Calculated properties

Hg3SnPb2As3Sb3 (Cm) by PET-MAD-S 1.6 (machine-learned potential) → G_VRH 12.37 GPa, Young's modulus E in the Hill approximation 33.81 GPa, Poisson's ratio νH in the Hill approximation 0.367, polycrystalline longitudinal sound velocity 2.832 km s⁻¹, shear sound speed (polycrystalline) 1.297 km s⁻¹, θD from elastic constants 136.4 K
Cd3PbS2Te2 (Pm), in the unit cell of Cd3HgS2Te2 by r²SCAN → theoretical bandgap energy 0.36 eV
Sr3SiH2 (Cmcm) by PBEsol (remark: without LO-TO splitting) → top zone-centre optical mode 1006 cm^-1
CeNi (R-3m) by OFR2 → heat of formation 0.18 eV/atom; vs experimental value: CeNi (Cmcm): formation enthalpy -60.6 kJ/mol (298 K, high temperature calorimetry)
Zr2MnCu (Immm), (001) in-plane biaxial strain of -3% by PBEsol → theoretical bandgap energy 0.00 eV
LaLuO3 (lanthanum lutetium oxide) (P3m1), (11-20) in-plane biaxial strain of +1.6% by PBEsol (remark: doubtful) → directionally averaged hole effective mass (harmonic mean) 1.148 m_0
Ir3Si (I4/mcm), +1.5% biaxial strain in the (001) plane by PET-OMAD-S (machine-learned potential) → volume per atom 13.8 A^3/atom
Pb3GeSe4 (R-3m) by PET-OMAD-S (machine-learned potential) → heat of formation -0.44 eV/atom